Task: estimate the HSE06 result for Cr3Sc2O12 [Fmm2].
Answer: calculated band gap 2.89 eV

Q: What does r2SCAN+U+rVV10 give for a (101)-oriented La2CuO6 surface [P-1]?
A: The ionization potential is 6.10 eV.

Task: estimate the r²SCAN result for a (10-10)-oriented Sn3Ni5Li surface [P6_322].
Answer: work function 4.30 eV

Q: What does HSE06 give for CsSeS3 [P1]?
A: The calculated least direct gap is 2.33 eV.

Q: What does GGA-PBEsol give for stannite-type HgCu2SiTe4?
A: The bulk modulus is 57 GPa.

Task: estimate the the study of a defect in HSE06 (with r2SCAN's lattice and size correction) result for Hf on Sc's site in TlScSiSeS3 [P21].
Answer: defect's acceptor level by HSE06, above the valence-band top 2.90 eV

Q: What does r²SCAN give for a dilute Cu solute in Ti2BC [P21/m]?
A: The heat of solution of Cu is 2.04 eV, the heat of solution of Cu at saturation is 2.14 eV, the change of volume by one atom of Cu is 9.6 Å³ and the excess of the heat at saturation over that from the element is 0.10 eV.

Q: What does r2SCAN+rVV10 give for a (221)-oriented Tc2VSb surface [Fm-3m]?
A: The surface energy is 2.54 J/m².

Q: What does r2SCAN+U give for Mg13Ni4VO18 [C2/m]?
A: The largest atomic moment is 2.20 μB, the magnetisation is 0.00 T and the lead of parallel spins over the best other order is -50 meV per magnetic atom.

Task: estimate the G₀W₀@r2SCAN result for Be2MgN2 [P-3m1] (atoms: as cut).
Answer: calculated band gap by G0W0 6.24 eV

Task: estimate the HSE06 result for RuSeS [P2_13].
Answer: calculated band gap 1.44 eV

Q: What does GGA-PBEsol give for RhYAsO [P4/nmm]?
A: The volume is 15.8 Å³ per atom.

Task: estimate the r²SCAN result for Ba3Ge2Se2 [P2/c].
Answer: density 4.61 g/cm³, energy above competing phases 111 meV/atom and cohesive energy 4.23 eV/atom

Task: estimate the r²SCAN result for ZnAu2Nb5 [Pmm2].
Answer: volume 17.3 Å³ per atom

Task: estimate the r²SCAN result for GaZn3RbS5 [C2].
Answer: volume 22.4 Å³ per atom

Q: What does r²SCAN give for Al8Pt4LiNa [P-3m1]?
A: The formation energy is -0.87 eV per atom.